{"formula": "Ga2 S3", "sg": "I4₁md", "case": "p-type carriers", "xc": "r2SCAN + spin-orbit coupling", "Seebeck coefficient α for a doping density of 1e+18/cm³ at 900 K [uV/K]": 749, "Seebeck coefficient α for a doping density of 1e+19/cm³ at 900 K [uV/K]": 551, "Seebeck coefficient α for a doping density of 1e+20/cm³ at 900 K [uV/K]": 354, "Seebeck coefficient α for a doping density of 1e+21/cm³ at 900 K [uV/K]": 165}
{"formula": "BaSr3Ge2", "sg": "Pmc21", "case": "electrons", "xc": "r2SCAN + spin-orbit coupling", "remark": "The undoped crystal's own electrons and holes change the coefficient by 10 μV/K or more up to 10¹⁸ per cm³ at 600 K and up to 10¹⁹ at 900 K, and the second set's often at heavier doping and lower temperature too. Those values hang on the gap, and on giving electrons and holes the same relaxation time. r2SCAN usually makes a gap too narrow. HSE06 gives these bands a gap of 0.54 eV", "Seebeck coefficient α for a doping density of 1e+18/cm³ at 900 K [uV/K]": -159, "Seebeck coefficient α for a doping density of 1e+19/cm³ at 900 K [uV/K]": -231, "Seebeck coefficient α for a doping density of 1e+20/cm³ at 900 K [uV/K]": -146, "Seebeck coefficient α for a doping density of 1e+21/cm³ at 900 K [uV/K]": -84}
{"formula": "H6 Ir1 Li3", "sg": "Pnma", "case": "electrons in the conduction band", "xc": "r2SCAN + spin-orbit coupling", "Seebeck coefficient α for a doping density of 1e+18/cm³ at 900 K [uV/K]": -620, "Seebeck coefficient α for a doping density of 1e+19/cm³ at 900 K [uV/K]": -423, "Seebeck coefficient α for a doping density of 1e+20/cm³ at 900 K [uV/K]": -231, "Seebeck coefficient α for a doping density of 1e+21/cm³ at 900 K [uV/K]": -79}
{"formula": "Sr2Zn2As3", "sg": "C2/m", "case": "electrons", "xc": "HSE06 + spin-orbit coupling", "Seebeck coefficient α for a doping density of 1e+18/cm³ at 900 K [uV/K]": -148, "Seebeck coefficient α for a doping density of 1e+19/cm³ at 900 K [uV/K]": -357, "Seebeck coefficient α for a doping density of 1e+20/cm³ at 900 K [uV/K]": -193, "Seebeck coefficient α for a doping density of 1e+21/cm³ at 900 K [uV/K]": -44}